Within PET-OMat-S (machine-learned potential), GdNi4Sn [Cmmm] is found to have a K0 of 127 GPa.